* rhombohedral nickel hafnium sulfide (NiHfS3) (R3c, rhombohedral): r2SCAN+rVV10 E_f -1.2 eV per atom
* LiV2O3 (C2/m): r2SCAN+U E_f -2.4 eV per atom
* monoclinic Rh2Si2Se (P2_1, monoclinic): r2SCAN+rVV10 E_f -0.7 eV per atom
* tetragonal titanium nickel germanide (TiNi5Ge) (I4/mmm, tetragonal): DFT-r2SCAN E_f -0.4 eV per atom
* monoclinic strontium gallium oxide (SrGaO) (C2/m, monoclinic): DFT-r2SCAN E_f -1.9 eV per atom
* tetragonal WBO4 (I4_1/a, tetragonal): r2SCAN+U E_f -2.1 eV per atom
* orthorhombic titanium manganese arsenide (TiMnAs) (Pnma, orthorhombic): DFT-r2SCAN E_f -0.8 eV per atom
* rhombohedral barium nitride (Ba2N) (R-3m, rhombohedral): DFT-r2SCAN E_f -0.6 eV per atom
* monoclinic B4CN4 (Cm, monoclinic): r2SCAN+rVV10 E_f -1.2 eV per atom
* monoclinic Cs3GeTeS3 (C2/m, monoclinic): DFT-r2SCAN E_f -1.1 eV per atom
* monoclinic gallium telluride (Ga2Te3) (C2/m, monoclinic), NM calculation: r2SCAN+rVV10 E_f -0.3 eV per atom [experiment: Ga2Te3 (F-43m): formation enthalpy -193 kJ/mol (298 K, calorimetry)]
* NbCuSiSb (P4/nmm): r2SCAN+rVV10 E_f -0.3 eV per atom
* YZn2MoO6 (Pca21): DFT-r2SCAN E_f -2.4 eV per atom
* triclinic praseodymium europium titanium oxide (PrEuTiO4) (P-1, triclinic): r2SCAN+U E_f -3.4 eV per atom
* RaSnWO6 (P21/c): DFT-r2SCAN E_f -2.5 eV per atom
* triclinic GeTeS4 (P1, triclinic): r2SCAN+rVV10 E_f -0.2 eV per atom
* IrO(NO3)2 (P21/m): r2SCAN+rVV10 E_f -0.3 eV per atom
* trigonal MnFeAl10 intermetallic (P312, trigonal): DFT-r2SCAN E_f -0.1 eV per atom
* monoclinic calcium lanthanum iridium oxide (CaLa2IrO6) (P2_1/c, monoclinic): r2SCAN+rVV10 E_f -2.8 eV per atom
* monoclinic BaGe2O4 (P2_1/c, monoclinic): DFT-r2SCAN E_f -2.1 eV per atom
* tetragonal WSi2: DFT-r2SCAN E_f -0.3 eV per atom [experiment: formation enthalpy -22 kcal/mol (C11 tetragonal)]
* tetragonal AgInAsO5 (I4/mmm, tetragonal): r2SCAN+rVV10 E_f -1.0 eV per atom
* orthorhombic Ag2CdGeO4 (Pbcn, orthorhombic): DFT-r2SCAN E_f -1.1 eV per atom
* tetragonal iron gallium germanide (Fe8GaGe) (P4/m, tetragonal): DFT-r2SCAN E_f 0.0 eV per atom
* Rb2(NH2)Cl (P21/m): r2SCAN+rVV10 E_f -1.1 eV per atom
* monoclinic vanadium tin arsenide (VSnAs2) (Cm, monoclinic): r2SCAN+rVV10 E_f -0.2 eV per atom
* monoclinic titanium antimonide (Ti3Sb4) (C2/m, monoclinic), NM calculation: r2SCAN+rVV10 E_f -0.4 eV per atom
* trigonal mercury gallium sulfide (HgGa2S2) (P-3m1, trigonal): r2SCAN+rVV10 E_f -0.5 eV per atom
* Cu2S (P43212): DFT-r2SCAN E_f -0.2 eV per atom [experiment: Cu2S (phase not stated): formation enthalpy -79.5 kJ/mol, or -0.275 eV/atom]
* Co2O(PO4) (C2/c): DFT-r2SCAN E_f -1.8 eV per atom
* cubic AuZn intermetallic (P2_13, cubic): DFT-r2SCAN E_f -0.2 eV per atom [experiment: AuZn (Pm-3m): formation enthalpy -46.1 kJ/mol (298 K)]
* Cs2Ba4Fe4Sn3O17 (R32): DFT-HSE06 E_f -2.1 eV per atom